DFT results

TaC(110)–Cr(110) interface by r2SCAN+rVV10 -> work of interfacial separation per unit area 4.60 J m⁻², work of adhesion (limited to the metal's work of cohesion) 4.60 J m⁻², contact angle 62 deg, interfacial spacing d 1.80 Å
CuAlS₂(101) (I4̄2d) with a Pd₂B(101) (Pnnm) overlayer by r2SCAN+rVV10 (remark: this method failed a lab check: work of separation) -> interface separation energy 1.28 J m⁻²